Compound, System, Theory, Remark, "Common logarithm of the rate constant of the back reaction in s⁻¹ per site, at 300 °C and unit coverages"
HCOOH* → CHOH* + O* on Ru(0001) precovered with 1.3 dmpd nm⁻², "1.59 nm² cell, dmpd: 2,4-dimethylpentadienyl", harmonic transition-state theory on RPBE//rev-vdW-DF2, an adsorbed state may be short-lived, 5.4